DFT results

Formula; Symmetry; System; Theory; Result
YSc2InN4; P2/m; +1.2% (001) biaxial strain; r2SCAN; "length of lattice vector a 5.733 Å; b-axis length 3.336 Å; unit-cell edge length c 5.705 Å; D_calc 5.667 g cm⁻³; mean NN distance 2.306 Å; smallest first-neighbour distance of yttrium 2.384 Å"
TiCoPtCu; Pmmm; -; PBEsol; volume per atom 13 A^3/atom